DFT results

RuAl [Pm-3m], Zn migration by the vacancy mechanism, on Ru's site, paired with a vacancy of Ru by DFT (r2SCAN) (remark: not checked against measurements) => solute–vacancy binding enthalpy at 0 K (positive when the pair is bound) 0.27 eV
the reaction HCOOH* → COOH* + H* on Mo(110) precovered with 10.7 F per nm², 1.12 nm² cell by rev-vdW-DF2 (remark: not checked against measurements; the layer rearranges into a higher form than its reference, and a lower one may exist; the layer has a lower arrangement that the search missed) => ΔE of reaction with adsorbates at infinite separation -0.59 eV
clean α-Al2O3(0001), surface Al atom (bonded to 6 O; 0.7 Å below the adsorbate-free surface's top heavy atom) beside reacted Cl2 (split into Cl (on O) and Cl (on Al)), surface coverage 0.73 nm⁻² by r2SCAN ΔSCF on r2SCAN+rVV10 geometries (remark: its lab check passed, but had no case like this; its calibration, in a metal, may not carry over; other products may be lower) => binding energy Eb of the aluminum 2p3/2 level with respect to the vacuum level of the surface without adsorbates (calibrated to one measured line) 78.75 eV
short-circuited Mo(110)/Hf0.5Zr0.5O2(001)/Mo(110) capacitor with a polar Pca2_1 film, 8 cation planes thick, ordered alloy, bcc Mo strained to fit the film, abrupt single-domain model, polarization counted from cubic fluorite, with W in place of all the outermost cations and 1 O added for each outermost cation at its top interface, polarized toward the top interface by PBEsol on r2SCAN+rVV10 geometries (remark: not checked against measurements) => n-type Schottky barrier shift at the top interface with respect to the stoichiometric case -0.02 eV
zircon-type hafnium silicate, antisite Si on the Hf sublattice, charge +2, spin 1, about C1 symmetry, nucleus: Si with 4 O at 1.57 to 1.67 Å, 3.29 Å from the atom with the most spin by hybrid DFT (HSE06) (remark: a lower, rearranged state exists; the isotropic part lacks core polarization) => A_iso(²⁹Si) 14.2 MHz, A_dip(²⁹Si) (A∥ = A_iso + 2A_dip) 0.40 MHz
surface reaction CH3NH(a) → CH3N(a) + H(a) on the N termination of ε-TaN(10-11) by rev-vdW-DF2 (remark: not checked against measurements) => ΔE of reaction with adsorbates at infinite separation -0.74 eV
amorphous In-Zn oxide (In:Zn = 1:3), O atom (bonded to 2 In and 2 Zn; 3.74 Å from the defect) at an O vacancy holding one H (charge +1; as H on metal; the missing O was bonded to 2 In and 2 Zn; nearest metals Zn at 1.8 Å, Zn at 2.3 Å, In at 2.5 Å, In at 2.6 Å and Zn at 2.8 Å) by HSE06 on r2SCAN geometries (remark: such values missed their lab check; a learned potential made the glass) => NQCC C_Q for ¹⁷O -1.86 MHz
an isolated pair of neutral Cr and Cu atoms, lowest electronic state found, classical scattering by the repulsive part of the potential, Cr striking Cu at rest, by laboratory energy by scalar-relativistic r2SCAN (remark: not checked against measurements) => nuclear stopping cross section at 182 eV 291 eV Å², nuclear stopping cross section at 545 eV 531 eV Å², nuclear stopping cross section at 1818 eV 942 eV Å², nuclear stopping cross section at 5455 eV 1490 eV Å²
single Hf atom on freestanding monolayer 1H-WS2 with an O_S substitutional defect in the upper face by RPBE on r2SCAN+rVV10 geometries (remark: not checked against measurements) => Ea for penetration of the sheet from above, from the landing site 4.08 eV, through-sheet diffusion barrier from below, starting at the landing site 2.76 eV
bare TiN(100), reaction WF6 → WF5* + F* at a full inhibitor layer of acetylacetone (enol) (bound by Hacac → C5H7O2* + ½ H2; 3.4 per nm²), less one molecule per cell,, 1.78 nm² cell, gas at 10 Pa by transition-state theory on rev-vdW-DF2//r2SCAN+rVV10 (remark: not checked against measurements; from a constrained structure, not a true saddle; its electronic state is in doubt; the adsorbed precursor is ionized, so this holds only at about one per cell; the rate leaves out the wait in a deeper state, so may be far too fast; the top may be a constrained point on the way into the layer; with estimated vibrations) => Arrhenius activation energy of the reaction from the adsorbed state at 400 °C 0.51 eV, log10 k_fwd (k_fwd in s⁻¹, adsorbed reactant) at 400 °C 8.3
the gas-phase dissociative ionization e⁻ + AlH2Br → AlH2⁺ + Br + 2 e⁻ by PBE0-D3(BJ)//ωB97X-D3(BJ) (remark: not checked against measurements) => 0 K thermochemical threshold energy 11.55 eV
hydrogen loss from adsorbed CH3CH2CH2CH2 (CH3CH2CH2CH2* → CH3CH2CH2CH* + H*) on the Ni/Si-terminated NiSi(010) slab with bulk axes b < a < c by harmonic transition-state theory on optB88-vdW//rev-vdW-DF2 (remark: the same calculation in rev-vdW-DF2 missed its lab check on barriers) => log10 of the forward rate constant in s⁻¹ at 200 °C -0.4, log10 of the forward rate constant in s⁻¹ at 300 °C 2.0, log10 of the forward rate constant in s⁻¹ at 400 °C 3.7, base-10 logarithm of the per-site reverse rate constant in s⁻¹ at 300 °C and unit coverages 0.9